Simulation summary

We ran r²SCAN on TlMgF₃ fluoroperovskite and found that its shear modulus of elasticity is 42 GPa and its Young's modulus of elasticity is 108 GPa.

We ran r²SCAN on ZnBeS₂ in P-4m2, #115 and found that its shear modulus of elasticity is 49 GPa and its Young's modulus of elasticity is 123 GPa.

When LuInS₃ in Cmc2₁, #36 is calculated with r²SCAN, the shear modulus of elasticity is 15 GPa and the Young's modulus of elasticity is 38 GPa.

We ran r²SCAN on LuSc3N4 in R-3m and found that its shear modulus of elasticity is 163 GPa and its Young's modulus of elasticity is 386 GPa.